Calculated properties

At the r²SCAN+U level, Na$_4$Ni$_3$FeO$_8$ in #166 (remark: the magnetic order is undecided) shows a net magnetic moment of 0.50 μB/atom.

At the r²SCAN level, LiBaAuC$_4$ in #5 shows a net magnetic moment of 0.00 μB/atom.

According to r²SCAN+U, MnCrO4 in Cmmm (remark: the magnetic order is undecided) has a net magnetic moment of 0.83 μB/atom. As measured, Mn0.5Cr0.5O2 (alloy, orthorhombically distorted rutile, CaCl2 type, Pnnm) has a saturation moment per atom of 0.107 μB.

At the r²SCAN level, RhPdAs in #62 shows a net magnetic moment of 0.00 μB/atom.